When PbGeS3 (#14) is calculated with a photodiode's simulation (drift-diffusion, with HSE06's gap and AMSET on r2SCAN's bands), the PD bandwidth is 0.78 GHz, the bandwidth-efficiency product is 0.78 GHz, the saturation photocurrent density is 95.1 A/cm² and the quantum efficiency under 355 nm illumination is 100 %.

We ran a photodiode's simulation (drift-diffusion from r2SCAN and HSE06, with an input set by hand) on YInN2 (Pnma) (wavelength: 248, thickness: 2000, diameter: 80, bias: 5, gap: HSE06, bands: semilocal, permittivity: 12.3) (remark: with an input set by hand) and found that its PD bandwidth is 8.37 GHz, its quantum efficiency under 248 nm illumination is 100 %, its bandwidth-efficiency product is 8.37 GHz and its saturation photocurrent density is 599.6 A/cm².

When Li3BiO4 (Pmn21) is calculated with a photodiode's simulation (drift-diffusion, with HSE06's gap and AMSET on r2SCAN's bands), the PD bandwidth is 2.46 GHz, the bandwidth-efficiency product is 2.46 GHz, the saturation photocurrent density is 96.8 A/cm² and the quantum efficiency under 248 nm illumination is 100 %.

We ran a photodiode's simulation (drift-diffusion, with HSE06's gap and AMSET on r2SCAN's bands) on ilmenite-type ZnGeO3 (R-3) (remark: for evenly absorbed light, since the calculation absorbs none) and found that its PD bandwidth is 9.13 GHz and its saturation photocurrent density is 5541.1 A/cm².

We ran a photodiode's simulation (drift-diffusion, with HSE06's gap and AMSET on r2SCAN's bands) on RbScMo2O8 (#164) and found that its PD bandwidth is 0.90 GHz, its bandwidth-efficiency product is 0.90 GHz, its saturation photocurrent density is 60.3 A/cm² and its quantum efficiency under 193 nm illumination is 100 %.

When half-Heusler YPdSb (F-43m) (wavelength: 580, thickness: 600, diameter: 10, bias: 0.5, gap: HSE06, bands: semilocal, shift: 0.11) is calculated with a photodiode's simulation (drift-diffusion from r2SCAN+rVV10 and HSE06, with an input set by hand) (remark: with an input set by hand), the PD bandwidth is 35.18 GHz, the quantum efficiency under 580 nm illumination is 100 %, the bandwidth-efficiency product is 35.18 GHz and the saturation photocurrent density is 2099.1 A/cm².

We ran a photodiode's simulation (drift-diffusion, with HSE06's gap and AMSET on r2SCAN's bands) on pyrite-type SnO2 (#205) (remark: for evenly absorbed light, since the calculation absorbs none) and found that its PD bandwidth is 4.30 GHz and its saturation photocurrent density is 2633.4 A/cm².

We ran a photodiode's simulation (drift-diffusion, with HSE06's gap and AMSET on r2SCAN's bands) on BaSr2O3 (Immm) (wavelength: 248, thickness: 2000, diameter: 80, bias: 5, gap: HSE06, bands: semilocal) and found that its PD bandwidth is 2.20 GHz, its quantum efficiency under 248 nm illumination is 100 %, its bandwidth-efficiency product is 2.20 GHz and its saturation photocurrent density is 432.8 A/cm².

We ran a photodiode's simulation (drift-diffusion, with HSE06's gap and carriers and r2SCAN+rVV10's spectrum) on BaTe3 (#113) (remark: for evenly absorbed light, since the calculation absorbs none) and found that its PD bandwidth is 0.88 GHz and its saturation photocurrent density is 272.4 A/cm².

We ran a photodiode's simulation (drift-diffusion, with HSE06's gap and AMSET on r2SCAN's bands) on FeSbSe (P21/c) and found that its PD bandwidth is 1.78 GHz, its bandwidth-efficiency product is 1.78 GHz, its saturation photocurrent density is 320.7 A/cm² and its quantum efficiency under 780 nm illumination is 100 %.

We ran a photodiode's simulation (drift-diffusion, with HSE06's gap and AMSET on r2SCAN's bands) on Tl2CeSe3 (P21/m) and found that its PD bandwidth is 0.73 GHz, its bandwidth-efficiency product is 0.73 GHz, its saturation photocurrent density is 57.7 A/cm² and its quantum efficiency under 530 nm illumination is 100 %.

When ZnSc2S4 (#227) is calculated with a photodiode's simulation (drift-diffusion, with HSE06's gap and AMSET on r2SCAN's bands), the PD bandwidth is 17.71 GHz, the bandwidth-efficiency product is 5.16 GHz, the saturation photocurrent density is 4126.1 A/cm² and the quantum efficiency under 470 nm illumination is 29 %.

We ran a photodiode's simulation (drift-diffusion, with HSE06's gap and AMSET on r2SCAN's bands) on CaSnO3 (Pnma) and found that its PD bandwidth is 9.86 GHz, its bandwidth-efficiency product is 9.86 GHz, its saturation photocurrent density is 1541.3 A/cm² and its quantum efficiency under 193 nm illumination is 100 %.